First-principles data

| formula | space group | method | energy required to separate the solid into free neutral atoms [eV/atom] |
|---|---|---|---|
| lanthanum magnesium titanate | P21/c | r²SCAN | 6.69 |
| perovskite potassium cobalt fluoride | Pm-3m | r2SCAN+rVV10 | 4.37 |